Compound	Symmetry	System	Functional	Remark	Result
hexagonal TaN	No. 187	cleavage fracture along a (10$\bar{1}$0) sheet of B_i defects, WC-type structure, 2.95 B per nm² or 1 per 4 primitive cells of the plane, neutral cell, cut between atomic planes 1.70 Å apart, with N outermost on one side and Ta on the other, with B in the crystal before cleaving	r²SCAN	r2SCAN probably overstates the clean faces' magnetism	QTAIM atomic charge q(B) 0.26 e; nearest B–N separation 1.322 Å; dilation normal to the plane of the sheet 0.29 Å
an extra B atom in amorphous Ti60Ni40	-	in one cell, at the most stable site, with nearby atoms Ni 2.12, Ni 2.17, Ti 2.32, Ti 2.39, Ti 2.44, Ti 2.45, Ti 2.53, Ti 2.56, Ti 2.59 Å away	r²SCAN	a most stable site has a host atom moved to another place, and a lower one may have been missed; a learned potential made the glass	Bader charge Q$_{B}$ of boron -1.43 e; B partial volume (approx.) -0.7 Å^3; change in total magnetic moment of the supercell when B is added -0.87 Bohr magnetons; largest shift in a host atom's position (one nickel atom) 3.68 Å
cubic Au	No. 225	interstitial B diffusion, highest saddle point along the three-dimensional migration path, B with 4 Au in its first coordination shell	r²SCAN	-	QTAIM atomic charge q(B) 0.68 e; boron atomic volume V from Bader partitioning 6.1 Å^3
h-BN	P63/mmc	Be on B's site next to N on B's site, at the measured lattice, charge -1	r²SCAN	-	B Bader charge (one atom, 3.8 Å from the defect center) 2.21 e
additional boron atom in the amorphous Ti$_{38}$B$_{25}$N$_{37}$ matrix	-	starting positions at the largest voids, after relaxation, mean over sites	r²SCAN	a learned potential made the glass	Bader charge of B at the transition state of the easiest hop 0.65 e; atomic volume of B from Bader analysis, saddle point of the easiest hop 6.9 Å^3; B magmom at the transition state of the easiest hop 0 Bohr magnetons; closest-atom distance from B at the transition state of the lowest-barrier diffusion hop 1.43 Å
boron in place of an tungsten atom in amorphous W$_{50}$Si$_{20}$N$_{30}$	-	avg. over sites	r²SCAN	a learned potential made the glass	Bader effective charge of B, positive for electron loss 0.86 e; volume assigned to boron by Bader partitioning of the charge density 6.0 Å^3; local moment on the B atom 0 Bohr magnetons; shortest B–X distance (X = any atom) 1.47 Å